{"compound": "Sc₄HfTiIn₆", "space_group": "I4/mmm, #139", "method": "DFT-PBEsol", "calculated electronic band gap [eV]": 0.00}
{"compound": "Co4Al4SiGe3", "space_group": "I4mm", "method": "PBEsol+SOC", "calculated electronic band gap [eV]": 0.00}
{"compound": "CdInGaSe₂Te₂", "space_group": "C2, #5", "system": "at a pressure of 2 GPa", "method": "HISS", "calculated electronic band gap [eV]": 2.17}
{"compound": "GeSbAs₂", "space_group": "Cm, #8", "method": "HISS", "calculated electronic band gap [eV]": 0.00}
{"compound": "LaAlB₂O₆", "space_group": "R-3, #148", "method": "TM", "calculated electronic band gap [eV]": 4.96}
{"compound": "In2Te", "space_group": "C2/m", "system": "-1.5% biaxial strain in the (001) plane", "method": "DFT-HSE06", "calculated electronic band gap [eV]": 0.00}
{"compound": "NiPd2Zn", "space_group": "Fm-3m", "method": "DFT-HSE06", "calculated electronic band gap [eV]": 0.00}
{"compound": "LuSc₅N₆", "space_group": "P-3m1, #164", "method": "DFT-HSE06", "calculated electronic band gap [eV]": 0.86}